Simulation summary

When gaseous PH2(NH2) (name: aminophosphine) is calculated with binary-encounter-Bethe (BEB) theory on Hartree-Fock orbitals with an ωB97M-V threshold (remark: this method missed its lab check), the peak electron-impact TICS is 6.83 Å².
When gaseous RuBr(CO)4 (name: bromotetracarbonylruthenium) is calculated with binary-encounter-Bethe (BEB) theory on G0W0 levels//ωB97X-D3(BJ) (remark: not checked against measurements), the peak electron-impact TICS is 21.6 Å² and the E(σ$_{max}$) for electron-impact ionization is 82 eV.
We ran binary-encounter-Bethe (BEB) theory on G0W0 levels//ωB97X-D3(BJ) on gaseous AlCl(NH2) (name: amidochloroaluminium) (remark: this method missed its lab check) and found that its peak electron-impact TICS is 9.51 Å².
We ran binary-encounter-Bethe (BEB) theory on Hartree-Fock orbitals with an ωB97M-V threshold on gaseous Ge(OEt)2 (name: diethoxogermanium) (remark: this method missed its lab check) and found that its peak electron-impact TICS is 16.6 Å².
When gaseous Fe(OAc)3 (name: tris(acetato)iron) is calculated with binary-encounter-Bethe (BEB) theory on G0W0 levels//ωB97X-D3(BJ) (remark: not checked against measurements), the peak electron-impact TICS is 26.3 Å² and the E(σ$_{max}$) for electron-impact ionization is 91 eV.
We ran binary-encounter-Bethe (BEB) theory on G0W0 levels//ωB97X-D3(BJ) on gaseous Mo(O)Me (name: methyloxomolybdenum) (remark: not checked against measurements) and found that its peak electron-impact TICS is 10.6 Å² and its E(σ$_{max}$) for electron-impact ionization is 74 eV.
When gaseous Ti(CH2Ph)Cl3 (name: (benzyl)trichlorotitanium) is calculated with binary-encounter-Bethe (BEB) theory on G0W0 levels//ωB97X-D3(BJ) (remark: not checked against measurements), the peak electron-impact TICS is 30.3 Å² and the E(σ$_{max}$) for electron-impact ionization is 71 eV.
We ran binary-encounter-Bethe (BEB) theory on Hartree-Fock orbitals with an ωB97M-V threshold on gaseous SbMe2Ph (name: dimethyl(phenyl)antimony) (remark: this method missed its lab check) and found that its peak electron-impact TICS is 23.2 Å².
When gaseous AlH2(nBu) (name: butyldihydridoaluminium) is calculated with binary-encounter-Bethe (BEB) theory on G0W0 levels//ωB97X-D3(BJ) (remark: this method missed its lab check), the peak electron-impact TICS is 15.8 Å².
We ran binary-encounter-Bethe (BEB) theory on G0W0 levels//ωB97X-D3(BJ) on gaseous InMeF2 (name: difluoro(methyl)indium) (remark: this method missed its lab check) and found that its peak electron-impact TICS is 9.43 Å².
When gaseous Ti(NH2)4 (name: tetraamidotitanium) is calculated with binary-encounter-Bethe (BEB) theory on G0W0 levels//ωB97X-D3(BJ) (remark: not checked against measurements), the peak electron-impact TICS is 16.3 Å² and the E(σ$_{max}$) for electron-impact ionization is 76 eV.
We ran binary-encounter-Bethe (BEB) theory on G0W0 levels//ωB97X-D3(BJ) on gaseous Si(CF3) (name: (trifluoromethyl)silicon) (remark: this method missed its lab check) and found that its peak electron-impact TICS is 8.36 Å².
We ran binary-encounter-Bethe (BEB) theory on G0W0 levels//ωB97X-D3(BJ) on gaseous In(OAc) (name: (acetato)indium) (remark: this method missed its lab check) and found that its peak electron-impact TICS is 12.4 Å².
We ran binary-encounter-Bethe (BEB) theory on G0W0 levels//ωB97X-D3(BJ) on gaseous SnHCl2 (name: dichlorohydridotin) (remark: this method missed its lab check) and found that its peak electron-impact TICS is 11.5 Å².
We ran binary-encounter-Bethe (BEB) theory on G0W0 levels//ωB97X-D3(BJ) on gaseous YCl3(PH3) (name: trichloro(phosphine)yttrium) (remark: not checked against measurements) and found that its peak electron-impact TICS is 19.7 Å² and its E(σ$_{max}$) for electron-impact ionization is 66 eV.
When gaseous AlH(OSiH3) (name: hydrido(siloxo)aluminium) is calculated with binary-encounter-Bethe (BEB) theory on Hartree-Fock orbitals with an ωB97M-V threshold (remark: this method missed its lab check), the peak electron-impact TICS is 8.87 Å².